Within r2SCAN meta-GGA, K5BiO5 (space group C2) is found to have an effective hole mass along the crystallographic c axis of 1.8 m_e and an effective mass of holes normal to the (100) plane of 49 m_e.
orthorhombic KCaAl2F9 (space group C222_1, orthorhombic) was studied in r2SCAN meta-GGA, where its E_form equals -3.86 eV atom⁻¹.
Within r2SCAN meta-GGA, Ca2YAgS4 (space group P2/m) is found to have an energy separation ΔE to the next valence band of 0.18 eV.
Within r2SCAN meta-GGA, YRhAu2 (space group I-4m2) is found to have a real part of the dielectric function at 633 nm of 5.2 and an optical dielectric constant (imaginary part, 633 nm) of 26.
Within r2SCAN meta-GGA, orthorhombic ScIrAl (space group Pnma, orthorhombic) is found to have an Im ε_inter at ħω = 0.5 eV of 59, an Im ε_inter at ħω = 0.75 eV of 47, an Im ε_inter at ħω = 1 eV of 39, an Im ε_inter at ħω = 1.25 eV of 32, an Im ε_inter at ħω = 1.5 eV of 24 and an Im ε_inter at ħω = 2 eV of 16.
Within r2SCAN meta-GGA, monoclinic Ba2AlAmO5 (space group P2_1, monoclinic) is found to have a VB effective density of states at room temperature of 1.7e+21 per cm³, an energy offset ΔE to the next same-spin valence band of 0.00 eV and an absolute VBM↑–VBM↓ separation of 2.78 eV.
Ca2Rh4InSn3 (space group P-4m2) was studied in r2SCAN meta-GGA, where its spectral extent of optical hyperbolicity equals 0.00 eV and its absorptive part ε_2 of the interband dielectric function averaged from 800 to 2500 nm equals 41.
CaLa6Mg5 (space group Cmmm) was studied in r2SCAN meta-GGA, where its mean Bader basin volume V_Bader of Ca equals 19.6 Å3, its mean Bader basin volume V_Bader of La equals 34.6 Å3 and its mean Bader basin volume V_Bader of Mg equals 33.0 Å3.
tetragonal Rh4InGa3 (space group I4/mmm, tetragonal) was studied in r2SCAN meta-GGA, where its Rh 4d partial density of states at the Fermi level per eV per Rh atom equals 0.44, its In 5s partial density of states at the Fermi level per eV per In atom equals 0.029, its In 5p partial density of states at the Fermi level per eV per In atom equals 0.17, its Ga 4s partial density of states at the Fermi level per eV per Ga atom equals 0.047 and its Ga 4p partial density of states at the Fermi level per eV per Ga atom equals 0.15.
CaN2F2 (space group C2/m) was studied in r2SCAN+rVV10, where its nearest-neighbour N–N distance equals 1.09 angstrom and its minimum calcium–fluorine bond distance d_min equals 2.27 angstrom.
RbPdTe (space group C2/m) was studied in r2SCAN+rVV10, where its density of electronic states at ε_F equals 0.32 per eV per atom.
Within r2SCAN meta-GGA, tetragonal Hf3Ni12Ga (space group P4/mmm, tetragonal) is found to have a V/N of 12.2 A^3/atom.